Simulation summary

n = 2 Ruddlesden–Popper Ti2Sr3O7 / LAK / harmonic mean of the directional hole effective masses 1.451 m0